Computed values

crystal  case  theory  remark  result
Si(111) slab with every first-layer Si terminated by a single CH<sub>3</sub>  F atom (in CF2; bonded to C; one of 2 alike) of reacted CF2 (turned into C2H3F2 (with CH3 from the slab, on Si)), coverage 0.87 per nm²  r2SCAN on r2SCAN+rVV10 geometries  other products may be lower  Bader charge of F (ground state) -0.68 e; Bader charge of F (with the core hole, counting its charge) 0.03 e; adsorbate's gain of Bader electrons with the core hole (which overstates the charge transfer) 0.46
bare Si<sub>0.5</sub>Ge<sub>0.5</sub>(100) slab with surface dimers buckled in a p(2 × 2) pattern  F atom (in F5W; bonded to W; F-W 1.86 Å) of reacted WF6 (split into F5W (on Ge and Si) and F (on Si)), coverage 0.82 per nm²  r2SCAN on r2SCAN+rVV10 geometries  one random arrangement of the alloy; other products may be lower; less sure, as electrons probably drifted into a level that the hole pulls down  Bader charge of F (with the core hole, counting its charge) 0.05 e; adsorbate's gain of Bader electrons with the core hole (which overstates the charge transfer) 0.70